Crystal; Symmetry; System; Method; Remark; Defect–dislocation binding energy for q = -1, positive for attraction [eV]
Si; Fd-3m; substitutional Ga on the Si site at the 90° Shockley partial dislocation, Burgers vector 1/6⟨112⟩, line along ⟨110⟩, glide plane (111), core structure: glide set, with the single-period reconstruction, one defect per 15.4 Å of line; DFT (r2SCAN); this method missed its lab check; 0.35